First-principles data

r²SCAN+U ΔSCF, scaled to measurement run on CaLaAlHfO6 (P21) finished: estimated energy of the first Ce³⁺ 4f–5d absorption band = 4.14 eV